HSE06 gives a Si atom (bonded to 4 Si at 2.34 to 2.36 Å; 6.5 Å into the Si0.75Ge0.25 from the interface) in a stack of nitrided SiO2 on Si0.75Ge0.25(110) strained to Si (remark: one small model of the interface) a ground-state Si partial charge from intrinsic atomic orbitals of 0.00 e.